When gaseous RuHCl3 is calculated with ωB97M-V//ωB97X-D3(BJ) (remark: a ground state's spin is unsure), the singlet–triplet gap (E_T − E_S) is 3.0 kJ mol⁻¹.
When a Cl atom (bonded to Hf; one of 2 alike) of intact adsorbed HfCl4 on Al(111) (clean surface) (adsorbate coverage of 0.91 per nm²) is calculated with RPBE ΔSCF on r²SCAN+rVV10 geometries (remark: not checked against measurements), the Cl 2p3/2 binding energy shift relative to Cl bonded to Hf in gas-phase HfCl4 (work function of the adsorbate-free surface added) is -3.45 eV.
We ran PBE0-D3(BJ)//ωB97X-D3(BJ) on the gas-phase dissociative ionization e⁻ + SiMe3(NCO) → SiMe2(NCO)⁺ + CH3 + 2 e⁻ (remark: not checked against measurements) and found that its thermodynamic threshold (T = 0 K) is 10.39 eV.
We ran ωB97M-V//ωB97X-D3(BJ) on gaseous Rh(CO)2 (name: dicarbonylrhodium) (remark: a ground state's spin is unsure; spin-contaminated) and found that its energy of the relaxed cation relative to the cation at the neutral geometry is -0.39 eV.
When Sn on Si's site next to interstitial H in diamond cubic Si (Fd-3m) (charge 0, spin 1/2, about C3v symmetry, nucleus: Si with 3 Si at 2.34 to 2.35 Å and 1 Sn at 2.55 Å, 2.55 Å from the atom with the most spin, mean of 3 alike) is calculated with r²SCAN on HSE06 geometries (remark: this charge is never the stable one; sensitive to the k-mesh), the atomic spin population (Voronoi partitioning) is 0.032 electrons.
We ran r²SCAN + a Boltzmann size-effect model on tetragonal CaNi2Si2 (#139) (single-crystalline, (100) top surface, I ∥ [010], specularity parameter p = 0 at all surfaces) (remark: not checked against measurements; its bulk resistivity comes from a calculation that missed its lab check) and found that its ρ(295 K) of a square wire, w = h = 5 nm is 30.0 μΩ-cm, its ρ(295 K) of a square wire, w = h = 10 nm is 21.8 μΩ-cm and its ρ(295 K) of a square wire, w = h = 20 nm is 17.6 μΩ-cm.
When initially bare Mo(110), after adsorbing 3.6 N per nm² (0.84 nm² cell) is calculated with RPBE//r²SCAN+rVV10 (remark: r2SCAN+rVV10 missed its lab check on level shifts), the work function Φ is 4.77 eV and the Φ(modified) − Φ(unmodified) is 0.38 eV.
We ran r²SCAN-D4/SMD//B3LYP-D4 on the aqueous cleavage of the Si-N bond of Si(NH2)3-N(SiH3)2 (a cluster model of silicon nitride) by water (helped by ethylenediamine) (3 further explicit waters, etchant at 1 mol/L, an alternative to the lowest path found, associative path) (remark: this method missed its lab check; ωB97M-V's Si-N barriers are far below those from measured etch rates) and found that its ΔG‡ at 25 °C (maximum rise in G from the reactants or any prior minimum) is 87.5 kJ mol⁻¹.